DFT results

| compound | symmetry | case | theory | result |
|---|---|---|---|---|
| Ti2Co3CuGa2 | P42/mcm | - | PBEsol | shear elastic modulus 79 GPa; Young's modulus E 207 GPa |
| RuCu2Te3 | Pca21 | - | r²SCAN+rVV10 | density ρ 8.51 g/cc; E_hull (compound itself excluded from the hull) 110 meV per atom; cohesive energy 3.87 eV per atom; D(E_F) 0.07 per eV per atom |
| Sb4As2Te3 | P3m1 | - | r²SCAN+rVV10 | density ρ 6.50 g/cc; E_hull (compound itself excluded from the hull) 41 meV per atom; cohesive energy 2.79 eV per atom; D(E_F) 0.06 per eV per atom |
| LaLi6As3 | R3m | (11-20) face | r2SCAN | surface formation energy 0.71 J/m² |